r²SCAN predicts that Nd2InGe2 [P4/mbm] has a lightness in the CIE L*a*b* color space of 78, a CIELAB a* of 2, a b* coordinate in CIELAB colour space of 1 and a chroma C* of 2. r²SCAN predicts that Zr3RuRh2 [P4/mmm] has a lightness in the CIE L*a*b* color space of 71, a CIELAB a* of 7, a b* coordinate in CIELAB colour space of 3 and a chroma C* of 7. r²SCAN predicts that ScMgAgSn [Pmmm] has a lightness in the CIE L*a*b* color space of 76, a CIELAB a* of 0.00, a b* coordinate in CIELAB colour space of 1 and a chroma C* of 1. r²SCAN predicts that AlGe<sub>4</sub>Pd<sub>3</sub>Sr<sub>2</sub> [P-4m2] has a lightness in the CIE L*a*b* color space of 77, a CIELAB a* of 1, a b* coordinate in CIELAB colour space of 18 and a chroma C* of 18. r²SCAN gives Ti3Ta2C4 [C2/m] a lightness in the CIE L*a*b* color space of 76, a CIELAB a* of -2, a b* coordinate in CIELAB colour space of 4 and a chroma C* of 4. r²SCAN gives Cu<sub>2</sub>Ni<sub>2</sub>P<sub>4</sub>Sr<sub>3</sub> [P-3m1] a lightness in the CIE L*a*b* color space of 65, a CIELAB a* of -2, a b* coordinate in CIELAB colour space of 8 and a chroma C* of 9. r²SCAN gives In7Al [Fm-3m] a lightness in the CIE L*a*b* color space of 97, a CIELAB a* of 0.00, a b* coordinate in CIELAB colour space of 0.00 and a chroma C* of 0.00. r²SCAN predicts that Pd6CuSb2 [C2/m] has a lightness in the CIE L*a*b* color space of 77, a CIELAB a* of 2, a b* coordinate in CIELAB colour space of 5 and a chroma C* of 5. r²SCAN gives Ti2CrNi [Fm-3m] a lightness in the CIE L*a*b* color space of 79, a CIELAB a* of -1, a b* coordinate in CIELAB colour space of -1 and a chroma C* of 2. r²SCAN gives Ga<sub>3</sub>Ge<sub>2</sub>La<sub>3</sub>Ru [P-62m] a lightness in the CIE L*a*b* color space of 78, a CIELAB a* of -2, a b* coordinate in CIELAB colour space of -1 and a chroma C* of 3. r²SCAN gives AlCuMg<sub>2</sub>Pd<sub>2</sub>Y<sub>3</sub> [Amm2] a lightness in the CIE L*a*b* color space of 80, a CIELAB a* of 1, a b* coordinate in CIELAB colour space of 4 and a chroma C* of 4. r²SCAN predicts that Au<sub>4</sub>In<sub>4</sub>Mg<sub>3</sub> [Immm] has a lightness in the CIE L*a*b* color space of 92, a CIELAB a* of 0.00, a b* coordinate in CIELAB colour space of 4 and a chroma C* of 4. r²SCAN gives ZrNbAl4 [F-43m] a lightness in the CIE L*a*b* color space of 77, a CIELAB a* of 2, a b* coordinate in CIELAB colour space of 0.00 and a chroma C* of 2. r²SCAN predicts that B<sub>4</sub>Ca<sub>2</sub>Co<sub>5</sub> [Fmmm] has a lightness in the CIE L*a*b* color space of 75, a CIELAB a* of -2, a b* coordinate in CIELAB colour space of 6 and a chroma C* of 7. r²SCAN gives NbNi<sub>6</sub>W [Pmm2] a lightness in the CIE L*a*b* color space of 82, a CIELAB a* of 1, a b* coordinate in CIELAB colour space of -1 and a chroma C* of 2. r²SCAN predicts that RuScY [I4mm] has a lightness in the CIE L*a*b* color space of 74, a CIELAB a* of 1, a b* coordinate in CIELAB colour space of 3 and a chroma C* of 4.